According to optB88-vdW, HfSnPtS6 [P312] has a m_e* of 0.95 m₀.
According to HISS, a free-standing 2D crystal of InSbSe [Pm] (N = 4 layers) has a m_e* of 0.26 m₀.
At the SCAN+rVV10 level, AuAgCaSiS₄ [C2] shows a m_e* of 0.32 m₀.
According to r²SCAN+rVV10, Bi₂Sb₂STe₅ [P2/m] (remark: doubtful: the gap is so narrow that the bands may be inverted) has a m_e* of 0.11 m₀.
At the HSE06+D3(BJ) level, a free-standing 2D crystal of UB₂O₆ [C2/c] (N = 2 layers) (remark: doubtful) shows a m_e* of 6.98 m₀.
According to PBEsol, YbCs₂BrCl₃ [Immm] has a m_e* of 0.39 m₀.
At the SCAN level, GaSi₂GeC₃N [Pm] shows a m_e* of 0.45 m₀.
At the SCAN+rVV10 level, InAl3P2Sb2 [P3m1] shows a m_e* of 0.22 m₀.